gas-phase ion-pair formation e⁻ + AlH2(OMe) → AlH(OMe)⁺ + H⁻ + e⁻ by PBE0-D3(BJ)//ωB97X-D3(BJ) (remark: not checked against measurements) => thermochemical onset at 0 K 9.74 eV